{"compound": "TiTa6Nb2", "space_group": "P-3m1", "method": "the Boltzmann equation for a metal (on r2SCAN's electron-phonon coupling, with PBEsol's spin-orbit correction)", "mean free path of electrons at 300 K in r2SCAN, with any correction for spin-orbit coupling [nm]": 1.7, "phonon-limited resistivity at 300 K in r2SCAN, with any correction for spin-orbit coupling [μΩ cm]": 63.11, "resistivity at 300 K of a square wire 8 nm wide in r2SCAN, with any correction for spin-orbit coupling [μΩ cm]": 68.5, "Drude lifetime of the electrons at 300 K [fs]": 3.87, "ratio of the highest to the lowest resistivity by direction in r2SCAN, with any correction for spin-orbit coupling": 1.31, "phonon-limited resistivity at 300 K along the best direction in r2SCAN, with any correction for spin-orbit coupling [μΩ cm]": 58.15}
{"compound": "Hf2ZnC", "space_group": "Cmcm", "method": "the Boltzmann equation for a metal (on r2SCAN's electron-phonon coupling, with PBEsol's spin-orbit correction)", "mean free path of electrons at 300 K in r2SCAN, with any correction for spin-orbit coupling [nm]": 6.7, "phonon-limited resistivity at 300 K in r2SCAN, with any correction for spin-orbit coupling [μΩ cm]": 31.37, "resistivity at 300 K of a square wire 8 nm wide in r2SCAN, with any correction for spin-orbit coupling [μΩ cm]": 34.8, "Drude lifetime of the electrons at 300 K in r2SCAN, with any correction for spin-orbit coupling [fs]": 11.5, "ratio of the highest to the lowest resistivity by direction": 2.23, "phonon-limited resistivity at 300 K along the best direction [μΩ cm]": 24.09}
{"compound": "Zr2CSb", "space_group": "P6_3/mmc", "method": "the Boltzmann equation for a metal (on r2SCAN's electron-phonon coupling, with PBEsol's spin-orbit correction)", "mean free path of electrons at 300 K in r2SCAN, with any correction for spin-orbit coupling [nm]": 4.9, "phonon-limited resistivity at 300 K in r2SCAN, with any correction for spin-orbit coupling [μΩ cm]": 28.17, "resistivity at 300 K of a square wire 8 nm wide in r2SCAN, with any correction for spin-orbit coupling [μΩ cm]": 37.6, "Drude lifetime of the electrons at 300 K [fs]": 7.57, "ratio of the highest to the lowest resistivity by direction in r2SCAN, with any correction for spin-orbit coupling": 1.46, "phonon-limited resistivity at 300 K along the best direction in r2SCAN, with any correction for spin-orbit coupling [μΩ cm]": 25.20}
{"compound": "Hf2SnC MAX phase", "method": "the Boltzmann equation for a metal (on r2SCAN's electron-phonon coupling, with PBEsol's spin-orbit correction)", "mean free path of electrons at 300 K in r2SCAN, with any correction for spin-orbit coupling [nm]": 8.9, "phonon-limited resistivity at 300 K [μΩ cm]": 17.04, "resistivity at 300 K of a square wire 8 nm wide in r2SCAN, with any correction for spin-orbit coupling [μΩ cm]": 25.0, "Drude lifetime of the electrons at 300 K in r2SCAN, with any correction for spin-orbit coupling [fs]": 11.2, "ratio of the highest to the lowest resistivity by direction in r2SCAN, with any correction for spin-orbit coupling": 2.53, "phonon-limited resistivity at 300 K along the best direction in r2SCAN, with any correction for spin-orbit coupling [μΩ cm]": 13.60}
{"compound": "TiTaMo", "space_group": "C2/m", "method": "the Boltzmann equation for a metal (on r2SCAN's electron-phonon coupling, with PBEsol's spin-orbit correction)", "mean free path of electrons at 300 K in r2SCAN, with any correction for spin-orbit coupling [nm]": 4.0, "phonon-limited resistivity at 300 K [μΩ cm]": 34.76, "resistivity at 300 K of a square wire 8 nm wide in r2SCAN, with any correction for spin-orbit coupling [μΩ cm]": 50.4, "Drude lifetime of the electrons at 300 K in r2SCAN, with any correction for spin-orbit coupling [fs]": 9.3, "ratio of the highest to the lowest resistivity by direction in r2SCAN, with any correction for spin-orbit coupling": 1.61, "phonon-limited resistivity at 300 K along the best direction in r2SCAN, with any correction for spin-orbit coupling [μΩ cm]": 26.63}
{"compound": "Sc5AsS4", "space_group": "Immm", "method": "phonons alone in r2SCAN, at 300 K", "mean free path of electrons at 300 K in r2SCAN, with any correction for spin-orbit coupling [nm]": 3.8, "phonon-limited resistivity at 300 K in r2SCAN, with any correction for spin-orbit coupling [μΩ cm]": 31.86}
{"compound": "Sr5Al5Sn", "space_group": "P-6m2", "method": "the Boltzmann equation for a metal (on r2SCAN's electron-phonon coupling, with PBEsol's spin-orbit correction)", "mean free path of electrons at 300 K in r2SCAN, with any correction for spin-orbit coupling [nm]": 6.3, "phonon-limited resistivity at 300 K in r2SCAN, with any correction for spin-orbit coupling [μΩ cm]": 61.49, "resistivity at 300 K of a square wire 8 nm wide in r2SCAN, with any correction for spin-orbit coupling [μΩ cm]": 90.1, "Drude lifetime of the electrons at 300 K [fs]": 12.7, "ratio of the highest to the lowest resistivity by direction in r2SCAN, with any correction for spin-orbit coupling": 1.08, "phonon-limited resistivity at 300 K along the best direction in r2SCAN, with any correction for spin-orbit coupling [μΩ cm]": 60.02}
{"compound": "Sc2MgCu3", "space_group": "P-3m1", "method": "phonons alone in r2SCAN, at 300 K", "mean free path of electrons at 300 K in r2SCAN, with any correction for spin-orbit coupling [nm]": 4.9, "phonon-limited resistivity at 300 K [μΩ cm]": 30.37}
{"compound": "IrGe", "space_group": "Pnma", "method": "the Boltzmann equation for a metal (on r2SCAN's electron-phonon coupling, with PBEsol's spin-orbit correction)", "mean free path of electrons at 300 K in r2SCAN, with any correction for spin-orbit coupling [nm]": 3.1, "phonon-limited resistivity at 300 K in r2SCAN, with any correction for spin-orbit coupling [μΩ cm]": 41.04, "resistivity at 300 K of a square wire 8 nm wide in r2SCAN, with any correction for spin-orbit coupling [μΩ cm]": 31.2, "Drude lifetime of the electrons at 300 K in r2SCAN, with any correction for spin-orbit coupling [fs]": 5.4, "ratio of the highest to the lowest resistivity by direction": 3.37, "phonon-limited resistivity at 300 K along the best direction [μΩ cm]": 24.88}
{"compound": "Sc5SeS4", "space_group": "R-3m", "method": "phonons alone in r2SCAN, at 300 K", "mean free path of electrons at 300 K in r2SCAN, with any correction for spin-orbit coupling [nm]": 2.4, "phonon-limited resistivity at 300 K in r2SCAN, with any correction for spin-orbit coupling [μΩ cm]": 48.62}
{"compound": "Ti2Rh6H", "space_group": "Fm-3m", "method": "phonons alone in r2SCAN, at 300 K", "mean free path of electrons at 300 K in r2SCAN, with any correction for spin-orbit coupling [nm]": 9.8, "phonon-limited resistivity at 300 K [μΩ cm]": 10.31}
{"compound": "TmMg16Al12", "space_group": "I-43m", "method": "phonons alone in r2SCAN, at 300 K", "mean free path of electrons at 300 K in r2SCAN, with any correction for spin-orbit coupling [nm]": 9.9, "phonon-limited resistivity at 300 K [μΩ cm]": 23.83}
{"compound": "Y2BC2", "space_group": "I4/mmm", "method": "phonons alone in r2SCAN, at 300 K", "mean free path of electrons at 300 K in r2SCAN, with any correction for spin-orbit coupling [nm]": 5.1, "phonon-limited resistivity at 300 K in r2SCAN, with any correction for spin-orbit coupling [μΩ cm]": 30.99}
{"compound": "Pt2In3", "space_group": "P-3m1", "method": "the Boltzmann equation for a metal (on r2SCAN's electron-phonon coupling, with PBEsol's spin-orbit correction)", "mean free path of electrons at 300 K in r2SCAN, with any correction for spin-orbit coupling [nm]": 20.0, "phonon-limited resistivity at 300 K in r2SCAN, with any correction for spin-orbit coupling [μΩ cm]": 9.81, "resistivity at 300 K of a square wire 8 nm wide in r2SCAN, with any correction for spin-orbit coupling [μΩ cm]": 24.7, "Drude lifetime of the electrons at 300 K [fs]": 18.8, "ratio of the highest to the lowest resistivity by direction in r2SCAN, with any correction for spin-orbit coupling": 2.04, "phonon-limited resistivity at 300 K along the best direction in r2SCAN, with any correction for spin-orbit coupling [μΩ cm]": 8.15}
{"compound": "Ba3BiO", "space_group": "Pm-3m", "method": "the Boltzmann equation for a metal (on r2SCAN's electron-phonon coupling, with PBEsol's spin-orbit correction)", "mean free path of electrons at 300 K in r2SCAN, with any correction for spin-orbit coupling [nm]": 5.2, "phonon-limited resistivity at 300 K [μΩ cm]": 45.11, "resistivity at 300 K of a square wire 8 nm wide in r2SCAN, with any correction for spin-orbit coupling [μΩ cm]": 67.4, "Drude lifetime of the electrons at 300 K in r2SCAN, with any correction for spin-orbit coupling [fs]": 9.8, "ratio of the highest to the lowest resistivity by direction in r2SCAN, with any correction for spin-orbit coupling": 1.00, "phonon-limited resistivity at 300 K along the best direction in r2SCAN, with any correction for spin-orbit coupling [μΩ cm]": 45.11}
{"compound": "Th5AsS4", "space_group": "Immm", "method": "the Boltzmann equation for a metal (on r2SCAN's electron-phonon coupling, with PBEsol's spin-orbit correction)", "mean free path of electrons at 300 K in r2SCAN, with any correction for spin-orbit coupling [nm]": 7.5, "phonon-limited resistivity at 300 K in r2SCAN, with any correction for spin-orbit coupling [μΩ cm]": 18.32, "resistivity at 300 K of a square wire 8 nm wide in r2SCAN, with any correction for spin-orbit coupling [μΩ cm]": 29.1, "Drude lifetime of the electrons at 300 K in r2SCAN, with any correction for spin-orbit coupling [fs]": 10.8, "ratio of the highest to the lowest resistivity by direction": 1.11, "phonon-limited resistivity at 300 K along the best direction [μΩ cm]": 17.60}
{"compound": "NiPdSi2", "space_group": "P2_1/m", "method": "phonons alone in r2SCAN, at 300 K", "mean free path of electrons at 300 K in r2SCAN, with any correction for spin-orbit coupling [nm]": 9.0, "phonon-limited resistivity at 300 K in r2SCAN, with any correction for spin-orbit coupling [μΩ cm]": 15.64}
{"compound": "Ca4MgPb3", "space_group": "I4/mcm", "method": "the Boltzmann equation for a metal (on r2SCAN's electron-phonon coupling, with PBEsol's spin-orbit correction)", "mean free path of electrons at 300 K in r2SCAN, with any correction for spin-orbit coupling [nm]": 4.3, "phonon-limited resistivity at 300 K in r2SCAN, with any correction for spin-orbit coupling [μΩ cm]": 125.64, "resistivity at 300 K of a square wire 8 nm wide in r2SCAN, with any correction for spin-orbit coupling [μΩ cm]": 80.6, "Drude lifetime of the electrons at 300 K in r2SCAN, with any correction for spin-orbit coupling [fs]": 10.7, "ratio of the highest to the lowest resistivity by direction in r2SCAN, with any correction for spin-orbit coupling": 2.79, "phonon-limited resistivity at 300 K along the best direction in r2SCAN, with any correction for spin-orbit coupling [μΩ cm]": 71.86}
{"compound": "Sc5Al2O2", "space_group": "Imma", "method": "phonons alone in r2SCAN, at 300 K", "mean free path of electrons at 300 K in r2SCAN, with any correction for spin-orbit coupling [nm]": 3.4, "phonon-limited resistivity at 300 K [μΩ cm]": 114.79}
{"compound": "ZrNb2C3", "space_group": "Immm", "method": "phonons alone in r2SCAN, at 300 K", "mean free path of electrons at 300 K in r2SCAN, with any correction for spin-orbit coupling [nm]": 4.3, "phonon-limited resistivity at 300 K [μΩ cm]": 24.77}
{"compound": "LiYCu2P2", "space_group": "P-3m1", "method": "phonons alone in r2SCAN, at 300 K", "mean free path of electrons at 300 K in r2SCAN, with any correction for spin-orbit coupling [nm]": 24.6, "phonon-limited resistivity at 300 K in r2SCAN, with any correction for spin-orbit coupling [μΩ cm]": 40.08}
{"compound": "ScAg2", "space_group": "I4/mmm", "method": "phonons alone in r2SCAN, at 300 K", "mean free path of electrons at 300 K in r2SCAN, with any correction for spin-orbit coupling [nm]": 19.0, "phonon-limited resistivity at 300 K in r2SCAN, with any correction for spin-orbit coupling [μΩ cm]": 9.20}
{"compound": "hP12-WB2", "method": "the Boltzmann equation for a metal (on r2SCAN's electron-phonon coupling, with PBEsol's spin-orbit correction)", "mean free path of electrons at 300 K in r2SCAN, with any correction for spin-orbit coupling [nm]": 10.1, "phonon-limited resistivity at 300 K in r2SCAN, with any correction for spin-orbit coupling [μΩ cm]": 12.56, "resistivity at 300 K of a square wire 8 nm wide in r2SCAN, with any correction for spin-orbit coupling [μΩ cm]": 16.5, "Drude lifetime of the electrons at 300 K [fs]": 12.8, "ratio of the highest to the lowest resistivity by direction in r2SCAN, with any correction for spin-orbit coupling": 1.86, "phonon-limited resistivity at 300 K along the best direction in r2SCAN, with any correction for spin-orbit coupling [μΩ cm]": 8.70}
{"compound": "Hf2ZrGaC", "space_group": "Cmcm", "method": "the Boltzmann equation for a metal (on r2SCAN's electron-phonon coupling, with PBEsol's spin-orbit correction)", "mean free path of electrons at 300 K in r2SCAN, with any correction for spin-orbit coupling [nm]": 4.7, "phonon-limited resistivity at 300 K [μΩ cm]": 31.01, "resistivity at 300 K of a square wire 8 nm wide in r2SCAN, with any correction for spin-orbit coupling [μΩ cm]": 21.0, "Drude lifetime of the electrons at 300 K in r2SCAN, with any correction for spin-orbit coupling [fs]": 9.6, "ratio of the highest to the lowest resistivity by direction in r2SCAN, with any correction for spin-orbit coupling": 3.70, "phonon-limited resistivity at 300 K along the best direction in r2SCAN, with any correction for spin-orbit coupling [μΩ cm]": 16.12}
{"compound": "ScTi2N3", "space_group": "I4/mmm", "method": "phonons alone in r2SCAN, at 300 K", "mean free path of electrons at 300 K in r2SCAN, with any correction for spin-orbit coupling [nm]": 3.5, "phonon-limited resistivity at 300 K in r2SCAN, with any correction for spin-orbit coupling [μΩ cm]": 29.21}
{"compound": "Heusler Ni2TiIn", "method": "phonons alone in r2SCAN, at 300 K", "mean free path of electrons at 300 K in r2SCAN, with any correction for spin-orbit coupling [nm]": 2.2, "phonon-limited resistivity at 300 K in r2SCAN, with any correction for spin-orbit coupling [μΩ cm]": 55.53}
{"compound": "Y2Rh2Sn", "space_group": "C2/c", "method": "the Boltzmann equation for a metal (on r2SCAN's electron-phonon coupling, with PBEsol's spin-orbit correction)", "mean free path of electrons at 300 K in r2SCAN, with any correction for spin-orbit coupling [nm]": 2.6, "phonon-limited resistivity at 300 K in r2SCAN, with any correction for spin-orbit coupling [μΩ cm]": 85.85, "resistivity at 300 K of a square wire 8 nm wide in r2SCAN, with any correction for spin-orbit coupling [μΩ cm]": 77.7, "Drude lifetime of the electrons at 300 K in r2SCAN, with any correction for spin-orbit coupling [fs]": 7.0, "ratio of the highest to the lowest resistivity by direction": 2.47, "phonon-limited resistivity at 300 K along the best direction [μΩ cm]": 61.29}
{"compound": "orthorhombic PdGe", "method": "phonons alone in r2SCAN, at 300 K", "mean free path of electrons at 300 K in r2SCAN, with any correction for spin-orbit coupling [nm]": 10.5, "phonon-limited resistivity at 300 K in r2SCAN, with any correction for spin-orbit coupling [μΩ cm]": 15.00}
{"compound": "TiGeSb", "space_group": "P4/nmm", "method": "the Boltzmann equation for a metal (on r2SCAN's electron-phonon coupling, with PBEsol's spin-orbit correction)", "mean free path of electrons at 300 K in r2SCAN, with any correction for spin-orbit coupling [nm]": 7.2, "phonon-limited resistivity at 300 K in r2SCAN, with any correction for spin-orbit coupling [μΩ cm]": 26.59, "resistivity at 300 K of a square wire 8 nm wide in r2SCAN, with any correction for spin-orbit coupling [μΩ cm]": 39.0, "Drude lifetime of the electrons at 300 K in r2SCAN, with any correction for spin-orbit coupling [fs]": 11.7, "ratio of the highest to the lowest resistivity by direction": 3.75, "phonon-limited resistivity at 300 K along the best direction [μΩ cm]": 20.09}
{"compound": "La2TmSi2", "space_group": "P4/mbm", "method": "phonons alone in r2SCAN, at 300 K", "mean free path of electrons at 300 K in r2SCAN, with any correction for spin-orbit coupling [nm]": 2.2, "phonon-limited resistivity at 300 K [μΩ cm]": 128.27}
{"compound": "Zr3GaN", "space_group": "Cmcm", "method": "phonons alone in r2SCAN, at 300 K", "mean free path of electrons at 300 K in r2SCAN, with any correction for spin-orbit coupling [nm]": 4.7, "phonon-limited resistivity at 300 K [μΩ cm]": 33.34}
{"compound": "CsCl-type NiSi", "method": "phonons alone in r2SCAN, at 300 K", "mean free path of electrons at 300 K in r2SCAN, with any correction for spin-orbit coupling [nm]": 6.6, "phonon-limited resistivity at 300 K in r2SCAN, with any correction for spin-orbit coupling [μΩ cm]": 19.46}